Computed values

otherwise H-saturated Ge(110), reaction Ge2H6(g) → GeH3* + GeH3* (dissociative adsorption) at two bonded surface atoms (bare Ge and bare Ge), 1.36 nm² cell
functional: transition-state theory on r²SCAN+rVV10
remark: this method missed its lab check on barriers
log10(rate/s⁻¹) per free site from the gas at 1 Torr, 300 °C: -1.8
log10(rate/s⁻¹) per free site from the gas at 1 Torr, 400 °C: -1.3
log10(rate/s⁻¹) per free site from the gas at 1 Torr, 500 °C: -0.9
log₁₀ of the first-order rate constant for reaction from the adsorbed state, in s⁻¹, at 300 °C: 5.7
log₁₀ of the first-order rate constant for reaction from the adsorbed state, in s⁻¹, at 400 °C: 6.7
log₁₀ of the first-order rate constant for reaction from the adsorbed state, in s⁻¹, at 500 °C: 7.4